First-principles data

Ti5IrGa2 (I4/mmm), (100) surface, 6.8 Å film by DFT (r2SCAN) -> average distance from each atom to its closest neighbor 2.658 angstrom, height difference between the highest and lowest nuclei in the film 5.154 angstrom, shortest interatomic distance 2.541 angstrom